Calculated properties

diamond (carbon), Cl_{C} defect, charge -1, spin 1, about C2v symmetry, nucleus: C with 4 C at 1.53 to 1.56 Å, 2.56 Å from the atom with the most spin, mean of 4 alike by PBEsol on HSE06 geometries -> carbon-13 contact hyperfine coupling 9.27 MHz, dipolar ¹³C hyperfine coupling constant T (A∥ = a_iso + 2T) 0.63 MHz, local spin population from Voronoi analysis 0.012 electrons
4H-SiC (P63mc), C on Si's site next to a vacancy of Si, 4H polytype, charge -1, spin 3/2, on the hexagonal site of Si and the quasi-cubic site of Si, about Cs symmetry, nucleus: C with 3 Si at 1.82 to 1.84 Å, 3.41 Å from the atom with the most spin, mean of 2 alike by PBEsol on HSE06 geometries -> carbon-13 contact hyperfine coupling 33.6 MHz, dipolar ¹³C hyperfine coupling constant T (A∥ = a_iso + 2T) 14.6 MHz, local spin population from Voronoi analysis 0.517 electrons
monoclinic hafnium oxide (#14), C_{O} defect, charge +1, spin 1/2, on the O site with 3 Hf at a mean 2.08 Å, about C1 symmetry, nucleus: C with 1 O at 1.46 Å and 2 Hf at 2.14 to 2.20 Å, part of the defect and with the most spin by PBEsol on HSE06 geometries -> carbon-13 contact hyperfine coupling 68.4 MHz, dipolar ¹³C hyperfine coupling constant T (A∥ = a_iso + 2T) 58.5 MHz, local spin population from Voronoi analysis 0.661 electrons
beta-gallium oxide (#12), C_{O} defect, charge +1, spin 1/2, on the O site with 3 Ga at a mean 1.87 Å, about Cs symmetry, nucleus: C with 1 O at 1.45 Å and 3 Ga at 1.97 to 2.27 Å, part of the defect and with the most spin by r2SCAN on HSE06 geometries (remark: this charge is never the stable one; in a test radical the isotropic part was over 25% off the all-electron value) -> carbon-13 contact hyperfine coupling 147 MHz, dipolar ¹³C hyperfine coupling constant T (A∥ = a_iso + 2T) 61.9 MHz
alpha-Al2O3 (R-3c), C on Al's site next to a vacancy of Al, charge 0, spin 1, about C1 symmetry, nucleus: C with 3 O at 1.28 to 1.29 Å, part of the defect, 6.52 Å from the atom with the most spin by PBEsol on HSE06 geometries (remark: the ground state is unsure) -> carbon-13 contact hyperfine coupling -0.07 MHz, dipolar ¹³C hyperfine coupling constant T (A∥ = a_iso + 2T) 0.24 MHz, local spin population from Voronoi analysis 0.000 electrons
alpha-quartz silica, C_{O}-B_{Si}, charge 0, spin 1/2, about C1 symmetry, nucleus: C with 1 O at 1.38 Å, 1 B at 1.55 Å and 1 Si at 1.85 Å, part of the defect and with the most spin by PBEsol on HSE06 geometries -> carbon-13 contact hyperfine coupling 50.2 MHz, dipolar ¹³C hyperfine coupling constant T (A∥ = a_iso + 2T) 67.5 MHz, local spin population from Voronoi analysis 0.690 electrons